* rhombohedral Ba2AsI in R-3m: r²SCAN+rVV10 effective mass of electrons in the (001) plane 0.44 m₀, electron mass parallel to the c-axis 0.45 m₀
* monoclinic Ca2RuSbO6 in P2_1/c: DFT (r2SCAN) electron effective mass in a direction tilted 2 degrees from the c axis 13 m₀, conduction-band effective mass along b 31 m₀
* orthorhombic La2OSBr2 in Pmc2_1: r²SCAN+rVV10 electron mass parallel to the c-axis 0.73 m₀, electron effective mass along the a axis 0.79 m₀, conduction-band effective mass along b 8.9 m₀
* monoclinic KCoIrS3 in P2_1/m: DFT (r2SCAN) electron mass 4° off the [101] direction 5.3 m₀, conduction-band effective mass along b 21 m₀, electron mass 4° off the [10−1] direction 45 m₀
* monoclinic NaMgMnBr5 in C2/c: r²SCAN+U+rVV10 electron effective mass in a direction tilted 5 degrees from the c axis 0.39 m₀, conduction-band effective mass 5° off the bc-plane normal 0.41 m₀, conduction-band effective mass along b 0.43 m₀
* tetragonal Fr2NiI5 in I4mm: r²SCAN+U+rVV10 effective mass of electrons in the (001) plane 1.1 m₀, electron mass parallel to the c-axis 12 m₀
* monoclinic C8H6Br2CuN2 in C2/m: r²SCAN+rVV10 conduction-band effective mass along b 11 m₀
* orthorhombic InNbO4 in Cmcm: DFT (r2SCAN) electron mass parallel to the c-axis 0.42 m₀, conduction-band effective mass along b 0.91 m₀, electron effective mass along the a axis 3.6 m₀
* monoclinic DyWO4Cl in C2/m: DFT (r2SCAN) electron mass 3° off the [10−1] direction 1.1 m₀, conduction-band effective mass along b 1.2 m₀, conduction-band effective mass at 25° from the normal to the (001) plane 2.0 m₀
* monoclinic AgTiF5 in C2/c: DFT (r2SCAN) electron effective mass in a direction tilted 6 degrees from the c axis 2.1 m₀, conduction-band effective mass 6° off the bc-plane normal 2.7 m₀
* orthorhombic TmCuS2 in Pnma: DFT (r2SCAN) conduction-band effective mass along b 0.31 m₀, electron mass parallel to the c-axis 2.4 m₀, electron effective mass along the a axis 2.8 m₀
* monoclinic ZnV3O(PO4)3 in P2_1: r²SCAN+U conduction-band effective mass along b 2.5 m₀
* orthorhombic Y2Se3 in Fddd: r²SCAN+rVV10 conduction-band effective mass along b 0.34 m₀, electron effective mass along the a axis 0.46 m₀, electron mass parallel to the c-axis 0.49 m₀
* rhombohedral Rb2KAu3As2 in R-3m: r²SCAN+rVV10 effective mass of electrons in the (001) plane 0.25 m₀, electron mass parallel to the c-axis 2.0 m₀
* monoclinic TlYSiS4 in P2_1/m: r²SCAN+rVV10 electron effective mass at 3° from the a axis 0.69 m₀, conduction-band effective mass along b 0.73 m₀, conduction-band effective mass at 3° from the normal to the (001) plane 2.3 m₀
* monoclinic Ba3YU2O9 in Cm: r²SCAN+U conduction-band effective mass along b 13 m₀, conduction-band effective mass at 13° from the normal to the (001) plane 20 m₀, electron effective mass at 13° from the a axis 24 m₀
* monoclinic KPdCl3 in C2/m: r²SCAN+rVV10 electron mass 21° off the [101] direction 1.1 m₀, conduction-band effective mass along b 1.7 m₀
* RbCu2VS4 in Ama2: DFT (r2SCAN) electron mass parallel to the c-axis 2.7 m₀, conduction-band effective mass along b 5.7 m₀, electron effective mass along the a axis 14 m₀
* monoclinic P2Te2O9 in Cc: DFT (r2SCAN) electron effective mass at 24° from the a axis 3.5 m₀, conduction-band effective mass along b 5.3 m₀, electron mass 6° off the [101] direction 6.0 m₀
* orthorhombic Gd2US5 in Pnma: DFT (r2SCAN) conduction-band effective mass along b 0.89 m₀, electron effective mass along the a axis 1.1 m₀, electron mass parallel to the c-axis 1.5 m₀
* triclinic Cu9O2(PO4)4(OH)2 in P-1: DFT (r2SCAN) conduction-band effective mass at 12° from the normal to the (001) plane 12 m₀, electron mass 16° off the [1−10] direction 17 m₀, electron mass 7° off the [110] direction 19 m₀
* Rb3Y3PuS8 in R-3m: r²SCAN+rVV10 effective mass of electrons in the (001) plane 6.8 m₀
* 6H-perovskite Ba3CaRu2O9: DFT (r2SCAN) effective mass of electrons in the (001) plane 2.4 m₀
* orthorhombic NaLi2PO4 in Pnma: DFT (r2SCAN) conduction-band effective mass along b 0.55 m₀, electron mass parallel to the c-axis 0.59 m₀, electron effective mass along the a axis 0.60 m₀
* orthorhombic Cd2SiAs4 in Pnma: DFT (r2SCAN) conduction-band effective mass along b 0.20 m₀, electron mass parallel to the c-axis 0.43 m₀, electron effective mass along the a axis 0.57 m₀
* triclinic C10H10F6N2PPd in P-1: r²SCAN+rVV10 electron effective mass me* (2° off the b-axis) 7.0 m₀
* rhombohedral Cs3Tl3CdCl8 in R-3m: r²SCAN+rVV10 effective mass of electrons in the (001) plane 0.67 m₀, electron mass parallel to the c-axis 1.0 m₀
* rhombohedral NiPtO3 in R-3: r²SCAN+U effective mass of electrons in the (001) plane 2.9 m₀, electron mass parallel to the c-axis 3.3 m₀
* monoclinic CsAsOF4 in P2_1/c: DFT (r2SCAN) electron effective mass in a direction tilted 13 degrees from the c axis 0.77 m₀, conduction-band effective mass along b 0.90 m₀, conduction-band effective mass 13° off the bc-plane normal 0.98 m₀
* triclinic C12H16N2O5S in P-1: r²SCAN+rVV10 effective mass of electrons in the [10−1] direction 2.9 m₀, electron mass 17° off the [101] direction 3.6 m₀
* trigonal Ca5Nb4O15 in P-3m1: DFT (r2SCAN) effective mass of electrons in the (001) plane 1.1 m₀, electron mass parallel to the c-axis 6.3 m₀
* orthorhombic Cs3AtO4 in Imm2: r²SCAN+rVV10 electron effective mass along the a axis 0.81 m₀, electron mass parallel to the c-axis 1.1 m₀, conduction-band effective mass along b 4.4 m₀